Computed values

r2SCAN+rVV10 gives Zn substituting for Mg in MgPt2 [I41/amd] (1 in 8) a substitution energy of 0.77 eV.